Crystal, Case, Method, Result
antipolar orthorhombic Hf0.5Zr0.5O2 (space group Pbca) in which gadolinium substitutes for 12.5% of the cations and fluorine for 6.25% of the anions, "σ = 0, single SQS configuration, Hf14Zr14Gd4O60F4", r2SCAN+rVV10, "effective coordination number around Gd 6.9; d_mean(Gd), bond length 2.289 Å; effective coordination number around Hf 6.8; d_mean(Hf), bond length 2.137 Å; effective coordination number around Zr 6.7; d_mean(Zr), bond length 2.149 Å"
"HfO2:Gd (Pca2₁, 6.25% cation-site substitution, 1.56% of O sites vacant for charge balance)", "epitaxially strained to the (001) plane of the polar phase at -1% biaxial strain, in its own lowest-energy orientation, single Hf30Gd2O63 SQS", r2SCAN+rVV10, "effective coordination number around Gd 6.4; d_mean(Gd), bond length 2.282 Å; effective coordination number around Hf 6.7; d_mean(Hf), bond length 2.122 Å; effective coordination number around O 3.4; d_mean(O), bond length 2.126 Å"